First-principles data

Compound & Space group & Method & Result \\
\hline
WIn4O5 & P4/nmm & DFT-r2SCAN & formation enthalpy -1.48 eV per atom \\
Ta2BC & Cmcm & DFT-r2SCAN & computed band gap E_g 0.00 eV \\
Ir2Si3 & C2/c & DFT-r2SCAN & magnetization M 0.00 Bohr magnetons per atom \\
CdSnSb2 & P3m1 & r²SCAN+rVV10 & bulk elastic modulus 42 GPa \\